Calculated properties

## hexagonal RhMg2 [P-62m, hexagonal], Ag_Mg defect (12-fold site), substituted fraction x = 1/18
r2SCAN+SOC results
electronic density of states near the Fermi level (within about 0.4 eV): 0.352 states/eV per atom